monoclinic CdHgSSe (space group Cm)
functional: r2SCAN
volume: 27.5 Å³ per atom